Calculated properties

DFT-LDA run on GaAlBi2 (R3m), Sb(Bi) defect (next to 3 Al and 1 Ga), 1-in-14 replacement (remark: doubtful: it includes the strain energy of another functional's geometry) finished: substitution energy = -0.39 eV
DFT (PBEsol) run on Na4InBr5 (I4/m), (100) surface, 14.4 Å film finished: electron affinity = 1.98 eV
DFT (r2SCAN) run on Sc4Sb2AsTe (P2/m), Co(As) defect, 1-in-4 replacement finished: substitution energy = 4.61 eV
r2SCAN+rVV10 run on PtCu3 (Pm-3m), W(Pt) defect, 1-in-8 replacement finished: substitution energy = 2.75 eV
DFT (PBEsol) run on FePd2Cu (I4/mmm), (100)-oriented surface, 7.8 Å slab finished: work function = 4.80 eV
hybrid DFT (HSE06) run on wurtzite gallium antimonide finished: volume = 28.9 Å³/atom
vdW-DF-cx run on ScBi2S4Cl (C2/m), (010) surface, 7.8 Å film (remark: doubtful: it includes the strain energy of another functional's geometry) finished: surface energy = 0.68 J/m2
HSE03 run on VSnO2 (R-3m), (11-20)-oriented surface, 6.1 Å slab (remark: doubtful: this k-mesh is coarse for a metal) finished: work function = 4.14 eV
DFT (r2SCAN) run on V7Al (R-3m) finished: lattice constant a = 8.518 Å, lattice constant c = 10.32 Å
r2SCAN+SOC run on BaAuZn2Ge (I4mm), Cd substituting for Au, 1 in 5 finished: substitution energy = 0.87 eV
DFT (PBEsol) run on HfZr3Al2 (P-3m1) finished: longitudinal speed of sound in a polycrystal = 5.199 km/s, transverse speed of sound in a polycrystal = 2.889 km/s, elastic Debye temperature = 354.1 K
DFT (r2SCAN) run on CaCu3AuAl8 (C2/m) finished: density = 5.248 g/cm³, mean distance to the nearest neighbour = 2.625 Å, lattice constant a = 5.194 Å, lattice constant b = 12.55 Å, lattice constant c = 6.745 Å, β of the conventional cell = 112.2 °